Hf2Ge [I4/mcm, no. 140] by LDA => density of states within about 0.2 eV of the Fermi level 0.400 states/eV per atom
Pt5La [P6/mmm, no. 191] by WC => density of states within about 0.2 eV of the Fermi level 0.647 states/eV per atom
Ga2ZnMgBa [I-4m2, no. 119], uniaxial strain ε = +1% along [110] by PBEsol+D3(BJ) => density of states within about 0.2 eV of the Fermi level 0.451 states/eV per atom, energy relative to the unstrained cell 0.518 meV/atom, uniaxial stress, positive in tension 0.727 GPa
ScLaP [I4/mmm, no. 139] by WC => density of states within about 0.2 eV of the Fermi level 1.357 states/eV per atom
W2TaGe6 [C222, no. 21] by r2SCAN+SOC => density of states within about 0.2 eV of the Fermi level 0.324 states/eV per atom
RuWV4 [P4/mmm, no. 123] by GGA-PBEsol => density of states within about 0.2 eV of the Fermi level 0.587 states/eV per atom, shear modulus (Hill average) 94.18 GPa, Young's modulus (Hill average) 250.8 GPa, elastic constant C11 419.4 GPa, elastic constant C12 170.6 GPa, elastic constant C13 156.8 GPa
AlFe3 [Fm-3m, no. 225], +3.6% biaxial strain in (111), no Poisson relaxation by LAK => density of states within about 0.2 eV of the Fermi level 0.724 states/eV per atom, mean Fermi velocity 3.495 10⁵ m/s, spin polarisation near the Fermi level -59.29 %, largest spin moment on one atom 2.987 μB, energy relative to the unstrained cell 29.99 meV/atom, mean in-plane stress, positive in tension 9.894 GPa; vs observed: unstrained AlFe3 (D03, Fm-3m): ordered moment = 1.46 μB (for Fe, 298 K, A site, neutron diffraction)
AlGa2N2As [P3m1, no. 156] by HSE => density of states within about 0.2 eV of the Fermi level 0.094 states/eV per atom
TiYLa2 [Pmmm, no. 47] by MS0 => density of states within about 0.2 eV of the Fermi level 1.294 states/eV per atom, mean Fermi velocity 3.042 10⁵ m/s
SnVGe2 [Pmc21] by GGA-PBEsol (remark: doubtful) => density of states within about 0.2 eV of the Fermi level 0.738 states/eV per atom
AlB2 [P6/mmm, no. 191], +2.4% [11-20] uniaxial strain, lateral dimensions fixed by r²SCAN => density of states within about 0.2 eV of the Fermi level 0.116 states/eV per atom, energy relative to the unstrained cell 9.112 meV/atom, uniaxial stress, positive in tension 13.80 GPa
PbZnAs2 [R3m, no. 160] by HSE => density of states within about 0.2 eV of the Fermi level 0.056 states/eV per atom